compound; space group; functional; remark; highest phonon wavenumber at q = 0 (without LO–TO splitting) [cm⁻¹]
HfTi₂Ag₃; #123; hybrid DFT (HSE06); without LO-TO splitting; 204